Computed values

When a single Mo adatom on the Cu(100) surface whose outermost layer is one-quarter Cr is calculated with PBEsol (remark: functionals disagree on its spin; the added element's arrangement is assumed), the distance to the nearest Cu atom (at the easiest hop's saddle) is 2.35 Å, the height above the clean surface's outermost atom (at the easiest hop's saddle) is 1.41 Å, the Bader charge (at the easiest hop's saddle) is 0.04 e and the magnitude of its Hirshfeld spin moment (at the easiest hop's saddle) is 2.04 μB.